DFT results

## reaction Ir(acac)3(g) + 5 AlH(CH3)2(g) → IrAl(s) + 4 AlH2(CH3)(g) + 3 CH2CCHCCH(g) + 6 CO(g) + 12 H2(g), acac: acetylacetonate
ωB97M-V with measured sublimation enthalpies and rev-vdW-DF2's formation energy of the solid results
remark: this method missed its lab check
reaction enthalpy ΔH at T = 298 K: 19.41 eV

## the reaction H2* + F* → HF* + H* on Al-terminated RuAl(100)
harmonic transition-state theory on r2SCAN+rVV10//rev-vdW-DF2 results
remark: the same calculation in rev-vdW-DF2 missed its lab check on barriers; a lower minimum than the products' lies just after the saddle
base-10 logarithm of the per-site reverse rate constant in s⁻¹ at 300 °C and unit coverages: 13.1